Crystal, Symmetry, System, Theory, Result
K2NaI2Br, Immm, -, DFT-HSE06, average distance d_avg from Br to the 6 nearest atoms 3.341 Å
TiRhAu, #15, on the lattice of TiRhCu, DFT-PBEsol, electronic density of states near the Fermi level (within about 0.2 eV) 0.474 states/eV per atom